{"formula": "breakdown of CH3C(C)C(C)CH already adsorbed on ruthenium (10-11) into CH3CC* and CHCC*", "xc": "harmonic transition-state theory on r2SCAN+rVV10//rev-vdW-DF2", "remark": "the same calculation in rev-vdW-DF2 missed its lab check on barriers", "log10 of the forward rate constant in s⁻¹ (200 °C)": 4.9, "log10 of the forward rate constant in s⁻¹ (300 °C)": 6.4, "log10 of the forward rate constant in s⁻¹ (400 °C)": 7.5, "log10 of the backward rate constant in s⁻¹ (300 °C, per site at unit coverages)": 1.2}
{"formula": "amorphous In-Ga-O with In:Ga = 1:5", "case": "O atom (bonded to 3 Ga; 3.94 Å from the defect) at an O vacancy (charge +2; the missing O was bonded to 4 Ga; nearest metals Ga at 2.2 Å, Ga at 2.2 Å, Ga at 2.5 Å, Ga at 2.7 Å and Ga at 3.5 Å)", "xc": "LAK on r2SCAN geometries", "remark": "such values missed their lab check; a learned potential made the glass", "quadrupole coupling C_Q of ¹⁷O [MHz]": 4.25}
{"formula": "theta-tantalum(III) nitride", "case": "defect pair of a tantalum-site vacancy and a germanium-for-tantalum substitution, minimum-energy geometry along the jump path", "xc": "r²SCAN", "remark": "not checked against measurements", "local moment on the solute [μB]": 0.0, "change in the total moment from the defect [μB]": 1.1}
{"formula": "gaseous Mo(EtCp)(CO)2(NO)", "case": "name: dicarbonyl(ethylcyclopentadienyl)(nitrosyl)molybdenum", "xc": "binary-encounter-Bethe (BEB) theory on Hartree-Fock orbitals with an ωB97M-V threshold", "remark": "not checked against measurements; its ionization threshold is unsure; Hartree-Fock's electronic state may differ from DFT's", "electron-impact ionization rate coefficient (Maxwellian electrons, kT = 2 eV) [m³/s]": 1.3e-15, "electron-impact ionization rate coefficient (Maxwellian electrons, kT = 3 eV) [m³/s]": 7.7e-15, "electron-impact ionization rate coefficient (Maxwellian electrons, kT = 5 eV) [m³/s]": 4e-14, "electron-impact ionization rate coefficient (Maxwellian electrons, kT = 10 eV) [m³/s]": 1.9e-13}
{"formula": "gas-phase reaction BeEt2 → BeEt + Et", "xc": "a collision-limit estimate on CCSD(T)//PBE0-D3(BJ)", "remark": "not checked against measurements", "log10 of an upper bound on the high-pressure rate constant in s⁻¹ (200 °C)": -20.4, "log10 of an upper bound on the high-pressure rate constant in s⁻¹ (300 °C)": -13.5, "log10 of an upper bound on the high-pressure rate constant in s⁻¹ (400 °C)": -8.6}
{"formula": "gaseous MoOI2", "case": "name: diiodooxomolybdenum", "xc": "ωB97M-V//ωB97X-D3(BJ)", "ground-state spin multiplicity": 3}
{"formula": "a-SiO2 with 4.1 surface OH sites per nm²", "case": "band of the Si-O stretch of OH bonded to Si (mixed with the Si-O stretch of O bonded to Hf and Si; motion of the slab's own bonds; 2 modes per cell) at the reacting site after the step O-H* + O-Hf(C5H5)(NMe2)2* → (O)2Hf(C5H5)(NMe2)* + HNMe2 (earlier: HfCp(NMe2)3 binds at O-H and loses NMe2 as HNMe2), 1.5 nm² supercell", "xc": "GGA-PBEsol", "remark": "one small patch, and a learned potential made the glass; the product may have lower forms", "mean length of the stretching bonds [Å]": 1.614}
{"formula": "low-density amorphous structure of InGaZnO4 at 5.53 grams per cubic centimetre", "case": "O atom (bonded to 2 In and 1 Ga at 1.80 to 2.16 Å), quenched, defect-free, sample ID 5", "xc": "LAK on r2SCAN geometries", "remark": "such values missed their lab check; a learned potential made the glass", "quadrupole coupling C_Q of ¹⁷O [MHz]": 4.52}
{"formula": "ionizing electron–Os(OH)2 collision in the gas phase that yields the Os(OH) cation, a neutral OH fragment and 2 free electrons", "xc": "ωB97M-V//ωB97X-D3(BJ)", "remark": "not checked against measurements; a ground state's spin is unsure", "thermochemical threshold energy at 0 K [eV]": 12.71}
{"formula": "cubic Ni3Si (trinickel silicide)", "sg": "Pm-3m, #221", "case": "F bound to the Si vacancy, F at a site neighboring 12 Ni", "xc": "r²SCAN", "Bader charge of F [e]": -0.74, "Bader volume of F [Å³]": 9.4}
{"formula": "hydrogenation of the surface acac ligand to Hacac* by N2H4*, leaving NH2NH*, on Cu(111)", "case": "Hacac: acetylacetone (enol), acac: acetylacetonate", "xc": "rev-vdW-DF2", "remark": "not checked against measurements", "reaction energy (each species adsorbed separately) [eV]": -0.03}
{"formula": "oxygen vacancy in amorphous Ga2O3", "case": "180-atom supercell, sample 6", "xc": "HISS", "remark": "a learned potential made the glass; not checked against measurements; corrected for the glass's own relaxation", "long-range migration barrier from the deepest site (charge +2) [eV]": 2.13}
{"formula": "In3Te4", "sg": "R-3m", "case": "r2SCAN structure", "xc": "LAK + Boltzmann transport with a constant mean free path", "remark": "the same calculation in r2SCAN missed its lab check; without dispersion, so weakly bound layers or chains may lie too far apart; so anisotropic that a polycrystal's value can lie far from the mean", "apparent carrier density from the size of the mean Hall coefficient at 295 K [×10²² cm⁻³]": 0.234, "Hall mobility at 295 K per nm of mean free path [cm²/(V s)]": 6.14}
{"formula": "tetragonal lead titanium oxide", "case": "chlorine interstitial", "xc": "r²SCAN", "remark": "the guest may have taken a host atom's site", "distance from the Cl atom to its nearest neighbour, Ti (charge +1) [Å]": 2.46, "distance from the Cl atom to its nearest neighbour, Ti (charge -1) [Å]": 2.46}
{"formula": "gas-phase dissociative ionization e⁻ + GeH2(vinyl) → GeH2 + C2H3⁺ + 2 e⁻", "xc": "r2SCAN-D4//ωB97X-D3(BJ)", "remark": "not checked against measurements", "thermochemical threshold energy at 0 K [eV]": 11.37}
{"formula": "a-Ta2O5 slab with 4.7 surface OH per nm²", "case": "tetrakis(dimethylamido)hafnium adsorbed on a full inhibitor layer of aniline (bound by aniline + OH* → C6H6N* + H2O; 3.9 per nm²), less one molecule per cell,, 1.27 nm² slab cell, gas phase at 10 Pa", "xc": "transition-state theory on ωB97M-V//r2SCAN+rVV10", "remark": "not checked against measurements; one patch of a glass that a learned potential made; the slab has a lower form; with estimated vibrations", "log10 of the equilibrium fractional coverage by the intact molecule, ignoring reactions (250 °C)": -7.6}
{"formula": "product complex of the gas-phase protolysis WH2Cp2 + N2H4 → WH2(NH2NH)Cp + CpH", "case": "in the singlet electronic state", "xc": "r2SCAN-D4//ωB97X-D3(BJ)", "remark": "not checked against measurements", "enthalpy at 298 K relative to the separated reactants [kJ/mol]": 42.6}
{"formula": "bixbyite In2O3", "sg": "Ia-3", "case": "F on O's site next to a vacancy of O, charge +1, atom: In with 4 O at 2.12 to 2.28 Å and 1 F at 2.52 Å, 1.9 Å from the defect", "xc": "r2SCAN ΔSCF", "remark": "such values missed their lab check, which had only other elements", "initial-state part of the In 3d shift (relative to the same site in the perfect crystal) [eV]": 0.89}
{"formula": "gas-phase dissociation SnCl2(thf) → SnCl(thf) + Cl", "case": "thf: tetrahydrofuran", "xc": "B2GP-PLYP-D3(BJ)//ωB97X-D3(BJ)", "remark": "not checked against measurements", "bond dissociation energy at 0 K [eV]": 4.11}
{"formula": "HCOOH* → CHOH* + O* on Rh(111) precovered with 3.0 CH2CHCH2/nm²", "case": "1.01 nm² surface supercell", "xc": "harmonic transition-state theory on rev-vdW-DF2", "remark": "this method missed its lab check on clean surfaces' barriers", "log10 of the forward rate constant in s⁻¹ (200 °C)": 3.6, "log10 of the forward rate constant in s⁻¹ (300 °C)": 5.1, "log10 of the forward rate constant in s⁻¹ (400 °C)": 6.2, "log10 of the backward rate constant in s⁻¹ (300 °C, per site at unit coverages)": 6.2, "log10 of the reaction probability per collision from the gas (300 °C, if the layer doesn't block it)": -7.1}
{"formula": "O-vacancy defect with 2 added Cl near the interface of amorphous SiO2 on amorphous InGaZnO4, model 2", "case": "0.5 Å from interface 1 on the amorphous InGaZnO4 side", "xc": "HSE", "remark": "one site in one model; includes a wider rearrangement of the stack; not checked against measurements", "binding energy (positive if bound) relative to 2 free Cl atoms (charge 0 before and after) [eV]": 6.63}
{"formula": "an isolated pair of neutral O and Na atoms", "case": "lowest electronic state found, head-on collision, by centre-of-mass energy", "xc": "scalar-relativistic CCSD(T)", "remark": "not checked against measurements", "distance of closest approach (at 3000 eV) [Å]": 0.1641}
{"formula": "hydroxylated monoclinic HfO2(-111) with terminal and bridging OH densities of 2.3 and 2.3 nm⁻² respectively", "case": "band of the antisymmetric Hf-O stretch of O bonded to C and two Hf (mixed with the skeletal bend at Hf bonded to seven O; one mode per cell) at the reacting site after the step O-H* + Hf(OMe)4 → O-Hf(OMe)3* + MeOH, 1.3 nm² supercell", "xc": "r2SCAN+rVV10", "remark": "the product may have lower forms; less sure, as it couples to atoms that were held", "share of the named motion in the band [%]": 40}
{"formula": "SiH2(NMe2)2 adsorbed on TiN(111), with a full layer of NH in the places of the next N", "case": "adsorbed as the whole molecule, 1.08 per square nanometre", "xc": "r2SCAN+rVV10", "remark": "an idealized termination", "deformation energy of the surface [eV]": 0.03, "deformation energy of the adsorbate [eV]": 0.08, "interaction energy of the deformed adsorbate and surface [eV]": -0.63, "nonlocal dispersion term of the adsorption energy [eV]": -0.44}
{"formula": "oxygen-deficient tetragonal ZrO2 (P42/nmc), 1.56% of O sites vacant with no charge compensation", "case": "in its most stable orientation for a coherent match to the (001) plane of the polar polymorph under 0% biaxial strain, Zr32O63 supercell", "xc": "HSE06 on r2SCAN+rVV10 geometries", "remark": "not checked against measurements", "theoretical band gap (counting any defect levels) [eV]": 2.27}
{"formula": "non-crystalline MgAl2O4", "case": "reaction Mg-O + H2O → Mg-OH + H-O of one molecule with one Mg-O bond, at one 2.14 Å bond picked for a low product, with the attacked Mg bonded to 5 O, and the leaving O to 2 Al and 2 Mg at angles of 106°, 116° and 130° to the bond", "xc": "transition-state theory on r2SCAN+rVV10", "remark": "not checked against measurements; a learned potential made the glass; other bonds change too; the search is unsure in glasses with a metal; no tunnelling or back reaction", "log10 of the rate constant in s⁻¹ (once the molecule is beside the bond, 400 °C)": 9.6, "log10 of the rate constant in s⁻¹ (once the molecule is beside the bond, 900 °C)": 11.1}
{"formula": "amorphous In-Ga-O with In:Ga = 3:1", "case": "O atom (bonded to 4 In at 2.16 to 2.34 Å), quenched, defect-free, sample ID 4", "xc": "HSE06 on r2SCAN geometries", "remark": "such values missed their lab check; a learned potential made the glass; the sign means little, as η is near 1", "quadrupole coupling C_Q of ¹⁷O [MHz]": 1.68}
{"formula": "gaseous NiCl2(C2H4)", "case": "name: dichloro(ethylene)nickel", "xc": "r2SCAN-D4//ωB97X-D3(BJ)", "remark": "the singlet is spin-contaminated, so the true gap may differ much", "electronic energy of the singlet relative to the triplet [eV]": 0.21}
{"formula": "thermal ALD of Ni2Si on Ni-terminated δ-Ni2Si(100) (axes b < a < c) from Ni(CH2CHCH2)Cp, then SiCl4, then H2", "case": "doses: 10 Pa for 2 s then 100 Pa for 10 s then 100 Pa for 10 s, with 5 s purges", "xc": "a mean-field microkinetic model on r2SCAN+rVV10//rev-vdW-DF2 (worse than guessing on published processes)", "remark": "this model missed its lab check; growth from the precursor alone may be false; the precursor already loosens a ligand as it lands; the model has no sink for the precursor's carbon, so any that stays limits growth; a dose's limit may be the assumed depth at some temperatures", "lowest temperature of the ALD window (scanned from 50 to 400 °C) [°C]": 250}
{"formula": "gaseous AsHBr", "case": "name: bromohydridoarsenic", "xc": "binary-encounter-Bethe (BEB) theory on Hartree-Fock orbitals with an ωB97M-V threshold", "remark": "not checked against measurements", "peak total electron-impact ionization cross section [Å²]": 8.50, "electron energy at the peak of the ionization cross section [eV]": 58}
{"formula": "gas-phase dissociative ionization e⁻ + Zn(SMe) → Zn⁺ + SMe + 2 e⁻", "xc": "B2GP-PLYP-D3(BJ)//ωB97X-D3(BJ)", "remark": "not checked against measurements", "thermochemical threshold energy at 0 K [eV]": 10.22}
{"formula": "free-standing (111) slab of monoclinic (P21/c) ZrO2 with 5 cation layers", "case": "HCl coverage of 3 per 49 Å² on each side", "xc": "r2SCAN on r2SCAN+rVV10 geometries", "remark": "not checked against measurements", "surface energy (mean of both faces, relative to the crystal and free HCl at 0 K) [J/m²]": 0.03, "energy relative to the bulk monoclinic (P21/c) phase and free HCl at 0 K [meV per cation]": 8.8, "energy change from the bare film (per HCl taken up, negative if favorable) [eV]": -1.349}